First-principles data

[GW (G₀W₀@PBEsol)] Ca2TlInBr5Cl (P1, triclinic): computed energy band gap = 5.23 eV
[GGA-PBEsol] CsKAuP (P21/m, monoclinic), at 2 GPa (remark: without LO-TO splitting): highest optical phonon frequency at Γ = 327 1/cm